First-principles data

Crystal; Case; Theory; Remark; Result
amorphous Hf2Si2O5N2; reaction Hf-O + H2O → Hf-OH + H-O of one molecule with one Hf-O bond, at one 2.21 Å bond picked for a low transition state, with the attacked Hf bonded to 6 O, and the leaving O to 3 Hf at angles of 99° and 137° to the bond; r2SCAN+rVV10; "this method missed its lab check on reaction energies; a learned potential made the glass; other bonds change too; the search is unsure in glasses with a metal; the attacked bond doesn't fully break"; reaction energy (from the free gas and the empty glass, negative if favourable) -1.89 eV
step TiH(CH3)Cl2* + H* → Ti(CH3)Cl2* + H2* on Al3Ti(110) with Al termination; -; optB88-vdW//rev-vdW-DF2; this method puts whole depositions too far uphill; reaction energy (each species adsorbed separately) 0.64 eV
*HCOOH → *HCOO + *H on CO*-precovered Rh(111), 9.9 CO* nm⁻²; surface cell area 1.01 nm²; rev-vdW-DF2; not checked against measurements; reaction energy (each species adsorbed separately) 0.35 eV
the reaction MoO2Cl2* → MoO2Cl* + Cl* on Mo/N-terminated β-Mo2N(001); -; optB88-vdW//rev-vdW-DF2; this method puts whole depositions too far uphill; reaction energy (each species adsorbed separately) 0.33 eV
clean (2×1)-reconstructed Si0.75Ge0.25(001) under −1.0% epitaxial strain, matched to Si; reaction P (adatom) + Si (top layer) → P (top layer) + Si (adatom) (an adatom's exchange into the top layer), 2.36 nm² surface cell; rev-vdW-DF2//r2SCAN+rVV10; "not checked against measurements; one random arrangement of the alloy"; "reaction energy 0.08 eV; reaction energy (to the product, at the best site found) 0.06 eV"
a-HfO2 with an OH site density of 6.7 sites/nm²; "reaction O-H* + Hf(MeCp)2Me(OMe) → O-Hf(MeCp)2(OMe)* + CH4 (Hf(MeCp)2Me(OMe) = methoxo(methyl)bis(methylcyclopentadienyl)hafnium) at a full inhibitor layer of acetylacetone (enol) (bound by Hacac + OH* → C5H7O2* + H2O; 3.3 per nm²), 1.19 nm² supercell"; optB88-vdW//r2SCAN+rVV10; "not checked against measurements; a surface atom is drawn up, over an unknown barrier; one patch of a glass that a learned potential made; the separated products may be too high"; reaction energy (from the separated reactants to the separated products) -0.26 eV
clean W(110); reaction Si(OH)(OtBu)3 → Si(OtBu)3* + OH* (Si(OH)(OtBu)3 = tris(tert-butoxy)(hydroxy)silane), 1.13 nm² supercell; optB88-vdW//r2SCAN+rVV10; not checked against measurements; reaction energy (from the separated reactants to the adsorbed products) -2.20 eV
bond scission of adsorbed SiCH3 that gives CH3* and Si* on cobalt (0001); -; optB88-vdW//rev-vdW-DF2; not checked against measurements; reaction energy (each species adsorbed separately) 0.61 eV